First-principles data

| Compound | System | Method | Remark | d_min(Mo–Mo) [angstrom] | Longest Mo–Mo bond length [angstrom] | Length of the Mo-Cl bond to the adsorbed species [angstrom] | Length of the Mo-Ta bond to the adsorbed species [angstrom] |
|---|---|---|---|---|---|---|---|
| bare Mo(110) | surface Mo atom (bonded to 10 Mo, and to Cl and Ta of the adsorbate; 0.1 Å above the adsorbate-free surface's top heavy atom; one of 4 alike) beside reacted TaCl5 (split into Cl3Ta (on Mo) and 2 × Cl (on Mo)), coverage 0.89 per nm² | r²SCAN+rVV10 | other products may be lower | 2.57 | 3.22 | 2.59 | 2.69 |